orthorhombic CuGaLa2 (Pmmn, orthorhombic) by r2SCAN => field gradient Vzz (La) -5.07 ×10²¹ V/m², field gradient's asymmetry (La) 0.53, quadrupole coupling size (La) 25.3 MHz, highest NQR line (La) 5.25 MHz, field gradient Vzz (Cu) 3.54 ×10²¹ V/m², field gradient's asymmetry (Cu) 0.22